Simulation summary

rhombohedral AuRbF6 (R-3, #148); HSE06; calculated minimum direct band gap: 4.52 eV; bandgap calculated with spin–orbit coupling (SOC): 4.48 eV; calculated minimum direct band gap with spin-orbit coupling: 4.50 eV